First-principles data

Crystal & Space group & Functional & Resistivity times mean free path along worst axis [×10⁻¹⁶ Ω m²] \\
\hline
tetragonal PtAsBr & P4$_{2}$/mmc & r2SCAN+rVV10 & 551 \\